crystal  symmetry  system  theory  remark  formation energy [eV per atom]
hexagonal NbP  P63/mmc, hexagonal  started as NiAs type  r²SCAN  doubtful: it includes the strain energy of another functional's geometry  -1.04
trigonal ordered W0.75Mo0.25Fe2  P3m1, trigonal  -  PBE  doubtful  -0.03
monoclinic ordered Hf0.5Zr0.5Se1.5Te0.5  P21/m, monoclinic  -  MS2  doubtful: it includes the strain energy of another functional's geometry  -1.26
rhombohedral Hg4As  R-3m, rhombohedral  -  WC  doubtful: it includes the strain energy of another functional's geometry  0.16
tetragonal Ba2Zr2Pt3O8  I4/mmm, tetragonal  -  LDA  doubtful: it includes the strain energy of another functional's geometry  -1.85
orthorhombic CuHfTiSb3  Pmm2, orthorhombic  -  LDA  -  -0.34
cubic ScGe2TaO6  Fm-3m, cubic  -  r²SCAN  -  -2.12
trigonal Ga5BAs6  P3m1, trigonal  -  PBEsol  -  -0.15